DFT results

Within RPBE//rev-vdW-DF2, Ru(C2H4)Cp(CO)2 adsorbed on Ru(0001) (remark: the same calculation in rev-vdW-DF2 missed its lab check) is found to have a formation energy taking Ru(s), CH4(g), H2O(g) and H2(g) as the reference states of 11.22 eV.
CH2CN adsorbed on Si-terminated TaSi2(10-12) was studied in RPBE//rev-vdW-DF2 (remark: the same calculation in rev-vdW-DF2 missed its lab check), where its E_form (ref. CH4(g), NH3(g), H2(g)) equals 3.44 eV.
Within optB88-vdW//rev-vdW-DF2, cyclo[CH(SiI2)CHCHCHCH] adsorbed on the mixed Ru/Si-terminated (110) surface of CsCl-type RuSi (remark: the same calculation in rev-vdW-DF2 missed its lab check) is found to have a formation energy w.r.t. HI(g) + SiH4(g) + CH4(g) + H2(g) of 1.90 eV.
O_i in a-InGaZnO4 (quench rate 3 K/ps) (site hosting a peroxo group at defect charge 0, one O neighboring Zn at 2.05 Å and In at 2.24 and 2.26 Å, its partner In at 2.13 and 2.17 Å, Fermi level at the bottom of the conduction band, with respect to 1/2 O2) was studied in HSE06 (relaxed in HSE06) (remark: a learned potential made the glass; not checked against measurements, and a related check on crystals missed; one site in one model; includes a lasting rearrangement of the glass), where its E_form, charge state -1 equals 0.56 eV and its E_form, charge state -2 equals -0.92 eV.